Computed values

compound & space group & functional & elongation of the equilibrium shape & flatness of the equilibrium shape & share of the equilibrium shape on its main form of face [%] & mean surface energy of the equilibrium shape [J/m²] & formation energy of a 5 nm particle [eV per atom] & sphericity of the equilibrium shape \\
\hline
BSc$_{3}$Tl & Pm$\bar{3}$m & r2SCAN+rVV10 & 1 & 1 & 65 & 1.508 & -0.197 & 0.91 \\
In4Sb3As & I-42m & r2SCAN+rVV10 & 1 & 1 & 59 & 0.589 & -0.076 & 0.93 \\